First-principles data

r²SCAN+rVV10 gives the reaction Si-H + H2 → Si-H + H2 of one molecule with one Si-H bond in amorphous hydrogenated silicon carbide (a-SiC:H) containing 42 at.% hydrogen (Si40C44H60 model) (at one 1.47 Å bond picked for a low transition state, with the attacked Si bonded to 1 H and 3 C, and the leaving H to 1 Si, in the product) (remark: the glass is a bond-switching model) a QTAIM charge of the attacked Si center of 2.72 e and an AIM charge on the attacking hydrogen atom from the reactant molecule of -0.67 e.

r²SCAN+rVV10 predicts that the reaction Si-C + HCl → Si-Cl + H-C of one molecule with one Si-C bond in hydrogenated amorphous silicon carbonitride (SiCN:H) with 39% H (modelled as Si36N22C28H54) (at one 1.87 Å bond picked as typical, with the attacked Si bonded to 1 N and 3 C, and the leaving C to 2 H and 2 Si at angles of 105°, 113° and 117° to the bond, with the molecule beside it, before it reacts) (remark: the glass is a bond-switching model) has a QTAIM charge of the attacked Si center of 2.86 e, a Bader effective charge of the departing C atom of -1.46 e, a partial charge (Bader) on the molecule's Cl of -0.33 e and a net Bader charge on the transferring H of 0.32 e.

r²SCAN+rVV10 predicts that the reaction Si-O + H2O → Si-OH + H-O of one molecule with one Si-O bond in porous organosilicate glass (SiCOH) with two methyl groups to three Si (modelled as Si27C18O45H54) (at one 1.61 Å bond picked for a low transition state, with the attacked Si bonded to 4 O, and the leaving O to 2 Si at an angle of 148° to the bond, at the transition state) (remark: the glass is a bond-switching model) has a QTAIM charge of the attacked Si center of 3.27 e, a Bader effective charge of the departing O atom of -1.56 e, a partial charge (Bader) on the molecule's O of -1.38 e and a net Bader charge on the transferring H of 0.66 e.